DFT results

| crystal | system | method | remark | ¹⁷O quadrupole coupling constant (C_Q) [MHz] |
|---|---|---|---|---|
| a-InGaZnO<sub>4</sub> at a low density of 5.24 g/cm³ | O atom (bonded to 1 In and 2 Ga; 3.56 Å from the defect) at interstitial H (charge +1; as a hydroxyl; nearest metals In at 2.8 Å, Zn at 2.9 Å, In at 3.0 Å, Zn at 3.0 Å and In at 3.1 Å) | HSE06 on r2SCAN geometries | such values missed their lab check; a learned potential made the glass; includes a lasting rearrangement of the glass | 5.68 |
| amorphous InGaZnO_x (In/Ga/Zn molar ratio 5/1/3) | O atom (bonded to 2 In, 1 Ga and 1 Zn at 1.85 to 2.37 Å), quenched sample no. 1, free of defects | HSE06 on r2SCAN geometries | such values missed their lab check; a learned potential made the glass; the sign means little, as η is near 1 | -1.16 |